[PBEsol] Mg4S2SeTe (P4mm): cell volume per atom = 20.4 A^3/atom